## orthorhombic ordered Sn0.25Si0.25Ge0.5 (Pmc21, #26), neutral Ge-on-Si antisite defect (site 2 of 2), 32-atom cell
HSE06 results
calculated width of the largest electronic gap close to E_F: 0.278 eV
calculated E_gap (HOMO-LUMO): 0.278 eV